Simulation summary

Compound & Symmetry & Method & Result \\
\hline
Ti$_{2}$AuAl & P4/mmm, #123 & r2SCAN meta-GGA & ε′(633 nm) -1.5; imaginary permittivity ε″ at 633 nm 15 \\
K2TcBrCl5 & I4mm & r2SCAN+rVV10 & enthalpy of formation -1.63 eV/atom \\
Mg$_{2}$AgZnGa & P2$_{1}$/m, #11 & r2SCAN meta-GGA & mean Bader effective charge Q$_{B}$ of Mg 1.54 e; mean Bader effective charge Q$_{B}$ of Ag -1.61 e; mean Bader effective charge Q$_{B}$ of Zn -0.91 e; mean Bader effective charge Q$_{B}$ of Ga -0.56 e \\
SrZrO3 & Pnma & HSE06 hybrid DFT & theoretical lowest direct bandgap 5.35 eV; theoretical band gap with SOC 5.31 eV \\